DFT results

When the (110) face of Zr₂Hf₃CN₄ (I4/mmm) (4.5 Å thick film) is calculated with PBEsol, the ⟨d_NN⟩ is 2.198 angstrom, the distance between the top and bottom atomic planes of the slab is 2.326 angstrom and the separation of the closest pair of atoms is 2.161 angstrom. When the (100) face of orthorhombic nickel monogermanide (10.6 Å thick film) is calculated with r2SCAN, the ⟨d_NN⟩ is 2.342 angstrom, the distance between the top and bottom atomic planes of the slab is 9.904 angstrom and the separation of the closest pair of atoms is 2.302 angstrom. We ran r2SCAN on the (100) surface of RuNbO4 (P-421m) (9.6 Å film) and found that its ⟨d_NN⟩ is 1.902 angstrom, its distance between the top and bottom atomic planes of the slab is 9.416 angstrom and its separation of the closest pair of atoms is 1.830 angstrom. We ran PBEsol on a (100) slab of Zn₂SrAs₂ (approximately 8 Å thick, indexed in the ordered unit cell, with Sb on the outermost As sites) and found that its ⟨d_NN⟩ is 2.657 angstrom, its thickness between the outermost atoms is 7.037 angstrom and its minimum distance d_min from a substitution site to any atom in the rest of the slab is 2.550 angstrom. When the (010) face of Ti₅Ge (Cmmm) (19.1 Å thick film) is calculated with r2SCAN, the ⟨d_NN⟩ is 2.753 angstrom, the distance between the top and bottom atomic planes of the slab is 16.93 angstrom and the separation of the closest pair of atoms is 2.753 angstrom. When the (11-20) face of ScKSe₂ (R-3m) (9.9 Å thick film) is calculated with HSE06, the ⟨d_NN⟩ is 2.789 angstrom, the distance between the top and bottom atomic planes of the slab is 8.793 angstrom and the separation of the closest pair of atoms is 2.559 angstrom. We ran r2SCAN on the (11-20) face of CrCsTe₂ (R-3m) (4.1 Å thick film) and found that its ⟨d_NN⟩ is 2.964 angstrom, its distance between the top and bottom atomic planes of the slab is 3.276 angstrom and its separation of the closest pair of atoms is 2.652 angstrom. We ran r2SCAN on the (11-20) face of Au₃Ba₂ (R-3m) (11.9 Å thick film) and found that its ⟨d_NN⟩ is 3.087 angstrom, its distance between the top and bottom atomic planes of the slab is 9.653 angstrom and its separation of the closest pair of atoms is 2.760 angstrom. When the (10-10) face of Ag₃Ca₃As₂Sb (P-62m) (18.7 Å thick film) is calculated with r2SCAN, the ⟨d_NN⟩ is 2.823 angstrom, the distance between the top and bottom atomic planes of the slab is 17.87 angstrom and the separation of the closest pair of atoms is 2.604 angstrom. We ran r2SCAN on the (001) surface of Y5AuTe4 (I4/m) (9.1 Å film) and found that its ⟨d_NN⟩ is 2.929 angstrom, its distance between the top and bottom atomic planes of the slab is 6.526 angstrom and its separation of the closest pair of atoms is 2.750 angstrom. When a sheet of Mo2STe3 (C2/m) (3 layers) is calculated with r2SCAN+rVV10, the ⟨d_NN⟩ is 2.562 angstrom, the thickness between the outermost atoms is 17.78 angstrom and the average interlayer distance d is 7.024 angstrom. When a (001) film of Mg2Zr2Zn (about 10 Å thick (on the ordered crystal's own axes), with In for the outermost Mg) is calculated with PBEsol, the ⟨d_NN⟩ is 2.951 angstrom, the thickness between the outermost atoms is 7.925 angstrom and the minimum distance d_min from a substitution site to any atom in the rest of the slab is 3.077 angstrom. We ran r2SCAN on the (010) face of WTi₂ (P2₁/m) (6.7 Å thick film) and found that its ⟨d_NN⟩ is 2.624 angstrom, its distance between the top and bottom atomic planes of the slab is 4.376 angstrom and its separation of the closest pair of atoms is 2.589 angstrom. We ran PBEsol on the (110) face of PdCo₅ (P4/mmm) (7.2 Å thick film) and found that its ⟨d_NN⟩ is 2.376 angstrom, its distance between the top and bottom atomic planes of the slab is 5.815 angstrom and its separation of the closest pair of atoms is 2.324 angstrom. We ran r2SCAN on the (11-20) face of Nb₂TiZrN₄ (P3m1) (7.5 Å thick film) and found that its ⟨d_NN⟩ is 2.082 angstrom, its distance between the top and bottom atomic planes of the slab is 6.206 angstrom and its separation of the closest pair of atoms is 1.948 angstrom. We ran r2SCAN on the (101) face of RbIF (I4/mmm) (8.1 Å thick film) and found that its ⟨d_NN⟩ is 2.577 angstrom, its distance between the top and bottom atomic planes of the slab is 6.011 angstrom and its separation of the closest pair of atoms is 2.320 angstrom. When the (110) face of CrSrBaO₄ (P2₁/m) (8.0 Å thick film) is calculated with HSE06, the ⟨d_NN⟩ is 1.961 angstrom, the distance between the top and bottom atomic planes of the slab is 7.695 angstrom and the separation of the closest pair of atoms is 1.744 angstrom. When the (100) face of AuAgCs₂Cl₂Br₄ (I4/mmm) (7.5 Å thick film) is calculated with HSE06, the ⟨d_NN⟩ is 2.646 angstrom, the distance between the top and bottom atomic planes of the slab is 7.428 angstrom and the separation of the closest pair of atoms is 2.346 angstrom. We ran PBEsol on the (100) face of Pt₆IrFe (I4/mmm) (9.6 Å thick film) and found that its ⟨d_NN⟩ is 2.650 angstrom, its distance between the top and bottom atomic planes of the slab is 7.648 angstrom and its separation of the closest pair of atoms is 2.591 angstrom. When the (110) face of CrNaCs₂F₆ (Fm-3m) (12.2 Å thick film) is calculated with HSE06, the ⟨d_NN⟩ is 2.164 angstrom, the distance between the top and bottom atomic planes of the slab is 11.71 angstrom and the separation of the closest pair of atoms is 1.864 angstrom. We ran r2SCAN on the (110) face of Ga₂Pd₂PtRh (Pmc2₁) (7.2 Å thick film) and found that its ⟨d_NN⟩ is 2.470 angstrom, its distance between the top and bottom atomic planes of the slab is 5.946 angstrom and its separation of the closest pair of atoms is 2.434 angstrom. When the (111) face of fluorite-type uranium dinitride (9.0 Å thick film) is calculated with HSE06, the ⟨d_NN⟩ is 2.253 angstrom, the distance between the top and bottom atomic planes of the slab is 7.494 angstrom and the separation of the closest pair of atoms is 2.249 angstrom. When the (010) face of Ag₄La₅ (C2/m) (8.0 Å thick film) is calculated with r2SCAN, the ⟨d_NN⟩ is 2.995 angstrom, the distance between the top and bottom atomic planes of the slab is 6.492 angstrom and the separation of the closest pair of atoms is 2.879 angstrom. We ran HSE06 on the (010) face of Cd₃SeTe₂ (Cc) (13.5 Å thick film) and found that its ⟨d_NN⟩ is 2.691 angstrom, its distance between the top and bottom atomic planes of the slab is 11.83 angstrom and its separation of the closest pair of atoms is 2.596 angstrom. When the (110) face of CuPt₂W (P4/mmm) (3.9 Å thick film) is calculated with r2SCAN, the ⟨d_NN⟩ is 2.603 angstrom, the distance between the top and bottom atomic planes of the slab is 2.015 angstrom and the separation of the closest pair of atoms is 2.563 angstrom. We ran r2SCAN on the (010) surface of Ca3Zn2Ge4 (C2/m) (4.2 Å film) and found that its ⟨d_NN⟩ is 2.673 angstrom, its distance between the top and bottom atomic planes of the slab is 2.288 angstrom and its separation of the closest pair of atoms is 2.497 angstrom. When the (110) surface of YCrO4 (I41/amd) (7.5 Å film) is calculated with r2SCAN, the ⟨d_NN⟩ is 1.798 angstrom, the distance between the top and bottom atomic planes of the slab is 7.025 angstrom and the separation of the closest pair of atoms is 1.670 angstrom. When the (11-20) face of Ba₃As (R-3m) (9.2 Å thick film) is calculated with r2SCAN, the ⟨d_NN⟩ is 3.433 angstrom, the distance between the top and bottom atomic planes of the slab is 6.903 angstrom and the separation of the closest pair of atoms is 3.060 angstrom. When the (010) face of AlAgSr₂ (P2₁/m) (7.0 Å thick film) is calculated with r2SCAN, the ⟨d_NN⟩ is 2.932 angstrom, the distance between the top and bottom atomic planes of the slab is 4.791 angstrom and the separation of the closest pair of atoms is 2.513 angstrom. When the (11-20) surface of AlBiS2 (R-3m) (10.5 Å film) is calculated with r2SCAN, the ⟨d_NN⟩ is 2.420 angstrom, the distance between the top and bottom atomic planes of the slab is 9.213 angstrom and the separation of the closest pair of atoms is 2.240 angstrom. When the (10-10) face of InPdHf (P-62m) (19.7 Å thick film) is calculated with r2SCAN, the ⟨d_NN⟩ is 2.751 angstrom, the distance between the top and bottom atomic planes of the slab is 17.74 angstrom and the separation of the closest pair of atoms is 2.681 angstrom. When the (100) face of Zn₂BaAsSb (P4/nmm) (9.7 Å thick film) is calculated with r2SCAN, the ⟨d_NN⟩ is 2.786 angstrom, the distance between the top and bottom atomic planes of the slab is 7.545 angstrom and the separation of the closest pair of atoms is 2.557 angstrom.